DFT results

GAM predicts that a neutral He interstitial in CaAg5In (I-4m2) (28-atom cell, from the pure elements) (remark: doubtful: it includes the strain energy of another functional's geometry) has an E_f of 1.8 eV.
r2SCAN+rVV10 gives a neutral Ca vacancy (next to 4 Ca and 12 Ni) in Ca3LaNi8 (R3m) (supercell size: 36 atoms, reference: pure elements) (remark: doubtful: it includes the strain energy of another functional's geometry) an E_f of 1.0 eV.
DFT-LDA predicts that a neutral Ga-on-In antisite (site 5 of 5) in In5Ga3Te2Se6 (P3m1) (48-atom cell, from the pure elements) (remark: doubtful: it includes the strain energy of another functional's geometry) has an E_f of 0.0 eV.
rev-vdW-DF2 gives a neutral Ag vacancy (site 1 of 3) in Ba6Ag5Ga (C2/m) (supercell size: 24 atoms, reference: pure elements) (remark: doubtful: it includes the strain energy of another functional's geometry) an E_f of 0.6 eV.